## V2AlC (vanadium aluminum carbide) (space group P63/mmc, no. 194), Mn+1AXn (MAX) phase, pulled along [0001], remaining stress components fully relaxed
RPBE results
remark: the same calculation in r2SCAN missed its lab check
ideal tensile strength (first maximum of the true stress): 29.8 GPa